Computed values

clean NiSi(010) surface (indexed in Pnma with b as the shortest axis), surface Ni atom (bonded to 4 Si, and to Cl of the adsorbate; 0.1 Å above the adsorbate-free surface's top heavy atom) beside reacted BCl3 (split into BCl2 (on Ni and Si) and Cl (on Si)), surface concentration Γ = 0.89 nm⁻²; RPBE ΔSCF on r²SCAN+rVV10 geometries (remark: its lab check passed, but had no case like this; the thin slab distorts; the surface is metastable, as it has a lower form; other products may be lower); EB(Ni 2p3/2) − EB(substrate Ni 2p3/2): -0.96 eV